DFT results

| compound | case | functional | remark | result |
|---|---|---|---|---|
| Ru/o-Hf<sub>0.5</sub>Zr<sub>0.5</sub>O<sub>2</sub>/Ru stack in short circuit ((111)-oriented Pca2_1 film, (0001)-oriented metal) | 6 cation planes thick, ordered alloy, hcp Ru strained to fit the film, abrupt single-domain model, polarization counted from cubic fluorite, with Al in place of all the outermost cations and 1/2 O removed for each outermost cation at its top interface | TASK on r2SCAN+rVV10 geometries | not checked against measurements | difference in average electron barrier height of the two interfaces (polarization up minus down) -0.18 eV |
| a shorted capacitor of polar (Pca21) Hf0.5Zr0.5O2 (001) between Mo(110) electrodes | 8 cation planes thick, ordered alloy, bcc Mo strained to fit the film, abrupt single-domain model, polarization counted from cubic fluorite, with Y in place of all the outermost cations and 1/2 O removed for each outermost cation at its top interface | PBEsol on r2SCAN+rVV10 geometries | not checked against measurements | difference in average electron barrier height of the two interfaces (polarization up minus down) -0.92 eV; areal energy difference ΔE/A (polarised up minus polarised down) -0.69 J m⁻² |